First-principles data

Crystal  Space group  Theory  Result
rhombohedral MgB2N2  R-3m, No. 166  r2SCAN  mean energy of the longitudinal polar phonons 105 meV; electronic permittivity behind the polarons 5.14; static permittivity behind the polarons 9.5
rhombohedral CsGeCl3  R3m  r2SCAN+rVV10  mean energy of the longitudinal polar phonons 25 meV; static permittivity behind the polarons 11.0
cubic spinel zinc gallium oxide  -  r2SCAN  mean energy of the longitudinal polar phonons 78 meV